Calculated properties

rev-vdW-DF2 gives the band of the bend of OH bonded to Si (the higher in wavenumber of 2 such; one mode per cell) at the reacting site after the step O-Ru(EtCp)* + N2H4 → O-Ru(NHNH2)* + EtCpH (earlier: Ru(EtCp)(dmpd) binds at O-H and loses dmpd as Hdmpd; dmpd = 2,4-dimethylpentadienyl) on α-cristobalite SiO2(101) surface with 4.9 single silanol groups per nm² (in-plane cell area of 1.6 nm²) (remark: not checked against measurements; the product may have lower forms) an absolute IR intensity A per cell (E-field perpendicular to the surface) of 14 km/mol.